Calculated properties

| Compound | Space group | Case | Theory | Result |
|---|---|---|---|---|
| H-type lanthanum disilicate | - | [010] axis strained uniaxially by +1.5% | PET-MAD-S 1.6 (machine-learned potential) | total energy per atom referenced to zero strain 1.243 meV/atom; axial stress under uniaxial loading (tensile positive) 1.980 GPa |
| trigonal InAl$_{2}$P$_{2}$As | P3m1 | - | PET-MAD-S 1.6 (machine-learned potential) | G$_{Hill}$ 37.13 GPa; Hill-averaged Young's modulus 94.94 GPa; elastic stiffness constant C$_{11}$ 123.6 GPa; elastic stiffness constant C$_{12}$ 50.75 GPa; elastic stiffness constant C$_{13}$ 35.58 GPa; elastic stiffness constant C$_{33}$ 151.8 GPa |